DFT results

Crystal & Space group & Case & Method & Remark & Result \\
\hline
AlSb & F-43m, cubic & in shear on (111) along [11-2], other stresses relaxed & RPBE & - & true shear stress (at 21% shear strain) 3.45 GPa; true shear stress (at 24.5% shear strain) 3.69 GPa; true shear stress (at 28% shear strain) 3.78 GPa; true shear stress (at 31.5% shear strain) 3.80 GPa; true shear stress (at 35% shear strain) 3.72 GPa; true shear stress (at 38.5% shear strain) 3.61 GPa \\
gas-phase dissociative ionization e⁻ + TaO(OH)(OtBu)2 → TaO(OtBu)2⁺ + OH + 2 e⁻ & - & - & B2GP-PLYP-D3(BJ)//ωB97X-D3(BJ) & not checked against measurements & thermochemical threshold energy at 0 K 12.30 eV \\
amorphous indium gallium zinc oxide with an atomic ratio of In:Ga:Zn = 1:1:4 & - & O atom (of a hydroxyl; neighbours Ga at 1.87 Å (which has 4 O), Ga at 1.94 Å (5 O); H at 0.990 Å; 0.99 Å from the defect) at interstitial H (charge +1; as a hydroxyl; nearest metals Zn at 2.3 Å, Ga at 2.4 Å, Zn at 2.5 Å, Ga at 2.6 Å and Zn at 3.1 Å), 1 eV broadening, energy scale calibrated to ZnO's measured peak & LAK with a full core hole on r2SCAN geometries & such values missed their lab check; a learned potential made the glass; includes a lasting rearrangement of the glass & onset of the O K-edge absorption (where the cross-section reaches 0.25 Mb) 534.22 eV; centroid of the O K-edge absorption (over 528 to 548 eV) 539.92 eV; peak energy of the O K-edge absorption (1st of 2 peaks) 536.9 eV; peak energy of the O K-edge absorption (2nd of 2 peaks) 539.5 eV \\
InGaZnO4 quenched into the amorphous state at 270 K ps⁻¹ & - & O atom (bonded to 1 In and 2 Ga; 3.31 Å from the defect) at an O vacancy with one H 2.7 Å away (charge -1; as H on metal; the missing O was bonded to 1 In, 1 Ga and 1 Zn; the metals nearest to the vacant site are In at 1.3 Å, Ga at 1.6 Å, Zn at 2.7 Å, In at 3.1 Å and Ga at 3.4 Å) & r²SCAN & not checked against measurements; a learned potential made the glass; metals trap two of the electrons, and in HSE06 such forms are almost never as stable as charge +1; without the cell's charged background, about 0.2 eV higher per unit of positive charge; with the core hole its sign may differ & initial-state O 1s binding-energy shift (relative to its element's mean in the defect-free film) -0.36 eV; initial-state O 1s binding-energy shift (relative to the same atom without the defect) -0.23 eV \\
amorphous indium gallium zinc oxide with an atomic ratio of In:Ga:Zn = 5:1:3 & - & Zn atom (bonded to 4 O at 1.91 to 2.15 Å), defect-free, quenched sample 5 & LAK on r2SCAN geometries & such values missed their lab check; a learned potential made the glass & quadrupole coupling C_Q of ⁶⁷Zn -33.5 MHz \\
6-atom W cluster on the bare α-MoO3(010) surface & - & lowest form found, unreacted with the surface & GGA-PBEsol & the same calculation in r2SCAN+rVV10 missed its lab check; may include a change of the surface itself; an atom lies within the surface; includes a change of depth between the clusters; a larger cell may hold a lower, longer shape; rests on an intact structure that is metastable against reacting with the surface & energy to split into adsorbed clusters of 4 and 2 atoms -1.83 eV \\
C & Fd-3m, cubic & complex of a substitutional silicon impurity and a carbon self-interstitial, charge +1, C1 but nearly Cs symmetry, atom: the defect's C, with 3 C as neighbours & r²SCAN & - & on-site force constant (stiffest axis, with all other atoms held) 93.1 eV/Å²; on-site force constant (middle axis, with all other atoms held) 69.0 eV/Å²; on-site force constant (softest axis, with all other atoms held) 24.4 eV/Å² \\
HfS2 (P-3m1) with 1.04% of the S sites occupied by Cl (3.1×10²⁰ cm⁻³) & - & bulk layered crystal, periodic array of neutral dopants, at the undoped r2SCAN+rVV10 lattice, no spin-orbit coupling & LAK on r2SCAN+rVV10 geometries & not checked against measurements & number of free electrons per dopant 1 \\
amorphous Ga-Zn mixed oxide with a molar Ga-to-Zn ratio of 1:1 & - & Ga atom (bonded to 4 O; to 5 O without the defect; 3.09 Å from the defect) at an O vacancy holding one H (charge +1; as H on metal; the missing O was bonded to 1 Ga and 3 Zn; nearest metals Ga at 1.9 Å, Zn at 2.1 Å, Zn at 2.7 Å, Ga at 2.8 Å and Zn at 3.1 Å) & r²SCAN & not checked against measurements; a learned potential made the glass; without the cell's charged background, about 0.2 eV higher per unit of positive charge; with the core hole its sign may differ & initial-state Ga 1s binding-energy shift (relative to its element's mean in the defect-free film) 0.04 eV; initial-state Ga 1s binding-energy shift (relative to the same atom without the defect) 0.19 eV \\
beta-Ga2O3 & C2/m & Zn on Ga's site next to interstitial Li, charge +2, spin 1, on the Ga site with 4 O at a mean 1.84 Å, about Cs symmetry, nucleus: Ga with 4 O at 1.82 to 1.89 Å, 1.89 Å from the atom with the most spin, mean of 2 alike & r2SCAN on HSE06 geometries & - & quadrupole coupling eQVzz/h of ⁶⁹Ga 22.1 MHz; net spin on the atom (in its Voronoi cell) -0.006 electrons \\
amorphous In-Ga mixed oxide with a molar In-to-Ga ratio of 3:1 & - & O atom (bonded to 2 In and 1 Ga; 2.67 Å from the defect) at interstitial H (charge -1; as H on metal; nearest metals In at 1.8 Å, Ga at 2.1 Å, In at 2.7 Å, In at 2.9 Å and In at 3.3 Å) & LAK on r2SCAN geometries & such values missed their lab check; a learned potential made the glass; usually not the lowest form at this charge & quadrupole coupling C_Q of ¹⁷O 4.48 MHz \\
SrTiO3-based perovskite alloy with 1 Ca on the Sr sublattice and 1 Zr on the Ti sublattice per 8 formula units & - & one quasi-random cell, stress-free, space group P1 & HSE06 on r2SCAN+rVV10 geometries & not checked against measurements & theoretical band gap 3.8 eV \\